DFT results

| compound | theory | result |
|---|---|---|
| GaAs, doped with 10^19.3 cm⁻³ Be, grown at 1000 °C with anion share 0.57 and 10^−1 bar of hydrogen, annealed at 550 °C | VASP (PBEsol with hybrid band edges) | log10 of the hole concentration in cm⁻³ 19.30; compensating charge density (log10 of the value in cm⁻³) 16.67; μ − μ_sat -0.563 eV |
| phosphorus-doped GaSe with a dopant concentration of 10^18.35 cm⁻³, grown at 620 °C and anion share 1 | VASP (PBEsol with hybrid band edges) | log10 of the hole concentration in cm⁻³ 15.92; compensating charge density (log10 of the value in cm⁻³) 17.13; μ − μ_sat 0.506 eV |
| niobium-doped WSe2 with a dopant concentration of 10^20.6 cm⁻³, grown at 1100 °C and anion share 0.75 | Our DFT code (r2SCAN) | log10 of the hole concentration in cm⁻³ 20.60; acceptor level measured from the valence-band edge 0.0823 eV; log10 of the solubility limit in cm⁻³ 21.08; μ − μ_sat -0.328 eV |
| sodium-doped SnSe with a dopant concentration of 10^18.93 cm⁻³, grown at 500 °C and anion share 1 | Our DFT code (r2SCAN) | log10 of the hole concentration in cm⁻³ 20.02; acceptor level measured from the valence-band edge 0.00104 eV; compensating charge density (log10 of the value in cm⁻³) 13.73; μ − μ_sat -0.321 eV |
| ZnTe, doped with 10^18.9 cm⁻³ P and 10^19.5 cm⁻³ S, grown at 800 °C with anion share 0.3 | VASP (PBEsol with hybrid band edges) | log10 of the hole concentration in cm⁻³ 18.90; compensating charge density (log10 of the value in cm⁻³) 16.89; log10 of the solubility limit in cm⁻³ 18.85; μ − μ_sat 0.0232 eV |
| germanium-doped AlSb with a dopant concentration of 10^18.7 cm⁻³, grown at 900 °C and anion share 0 | Our DFT code (r2SCAN) | log10 of the hole concentration in cm⁻³ 18.70; μ − μ_sat -0.845 eV |
| niobium-doped WS2 with a dopant concentration of 10^15.6 cm⁻³, grown at 900 °C and anion share 0 | VASP (PBEsol with hybrid band edges) | log10 of the hole concentration in cm⁻³ 15.39; μ − μ_sat -1.42 eV |
| zinc-doped CuI with a dopant concentration of 10^15 cm⁻³, grown at 200 °C and anion share 0.8 | VASP (PBEsol with hybrid band edges) | log10 of the hole concentration in cm⁻³ 18.71; acceptor level measured from the valence-band edge 0.150 eV |
| aluminum-doped 4H-SiC with a doping concentration of 10^20.15 cm⁻³, grown at 2175 °C and anion share 1 | HSE06 defect energies in mass action | log10 of the hole concentration in cm⁻³ 19.14; log10 of the solubility limit in cm⁻³ 20.28; μ − μ_sat -0.117 eV |
| Be/Te-codoped GaP (10% GaAs, N_Be = 10^19.9 cm⁻³, N_Te = 10^19.5 cm⁻³, T_growth = 1000 °C, anion share = 0.65) | VASP (PBEsol with hybrid band edges) | log10 of the hole concentration in cm⁻³ 19.47; log10 of the solubility limit in cm⁻³ 19.75; μ − μ_sat 0.0769 eV |
| Si:Tl ([Tl] = 10^15.3 cm⁻³) grown at 900 °C | VASP (PBEsol with hybrid band edges) | log10 of the hole concentration in cm⁻³ 15.27; acceptor level measured from the valence-band edge 0.143 eV; μ − μ_sat 0.555 eV |
| beryllium-doped GaAs containing 40 mol% GaP, with a dopant concentration of 10^17.9 cm⁻³, grown at 1000 °C and anion share 0.3 | VASP (PBEsol with hybrid band edges) | log10 of the hole concentration in cm⁻³ 17.83; acceptor level measured from the valence-band edge 0.0278 eV; μ − μ_sat -1.00 eV |
| ZnTe, doped with 10^20.3 cm⁻³ P, grown at 1000 °C with anion share 0.5 | VASP (PBEsol) | log10 of the hole concentration in cm⁻³ 20.30; compensating charge density (log10 of the value in cm⁻³) 15.47; μ − μ_sat 0.0909 eV |
| silicon containing 10^19.8 aluminum atoms per cm³, grown in a 10^−2 bar hydrogen atmosphere at 650 °C and then heat-treated at 375 °C | VASP (PBEsol with hybrid band edges) | log10 of the hole concentration in cm⁻³ 19.63; acceptor level measured from the valence-band edge 0.0327 eV; μ − μ_sat 0.596 eV |
| Na/Cl-codoped ZnTe (1% ZnSe, N_Na = 10^15.4 cm⁻³, N_Cl = 10^16 cm⁻³, T_growth = 475 °C, anion share = 0.45) | VASP (PBEsol) | log10 of the hole concentration in cm⁻³ 16.85; acceptor level measured from the valence-band edge 0.0450 eV; μ − μ_sat 0.337 eV |
| lithium-doped SnS with a dopant concentration of 10^19.3 cm⁻³, grown at 525 °C and anion share 0.7 | HSE (33% exact exchange) defect energies in mass action | log10 of the hole concentration in cm⁻³ 19.35; compensating charge density (log10 of the value in cm⁻³) 14.97; log10 of the solubility limit in cm⁻³ 19.89; μ − μ_sat -0.198 eV |